At the r2SCAN+rVV10 level, the band of the C-C stretch of CH2 bonded to C and Si (mixed with the C-C stretch of CH3 bonded to C; rock of CH3 bonded to C; one mode per cell) at the reacting site after the step O-H* + Si(nPr)(OMe)3 → O-Si(nPr)(OMe)2* + MeOH on SiO<sub>2</sub> (amorphous, surface OH: 4.1 nm⁻²) (computational cell 1.5 nm² in area) (remark: such values missed their lab check in r2SCAN+rVV10; one small patch, and a learned potential made the glass; the product may have lower forms) shows a harmonic frequency of 911 cm⁻¹ and a ν̃_harm with H replaced by ²H of 721 cm⁻¹.